DFT results

2H-CuGaO2 by hybrid DFT (HSE06) → calculated energy gap 2.45 eV; vs experiment: CuGaO2 (delafossite): optical gap = 3.6 eV (direct absorption edge)
Mg5Ga [Amm2, #38] by DFT (r2SCAN) → DOS at E_F 0.37 per eV per atom
NaBe2(BO3)F2 [C2] by DFT (r2SCAN) → mean Bader charge on sodium atoms 0.92 e, mean Bader charge on beryllium atoms 1.77 e, mean Bader charge on boron atoms 2.43 e, mean Bader charge on oxygen atoms -1.69 e, mean Bader charge on fluorine atoms -0.90 e
Sr3MgGe2O8 [P-3m1, #164] by DFT (r2SCAN) → calculated minimum direct band gap 4.65 eV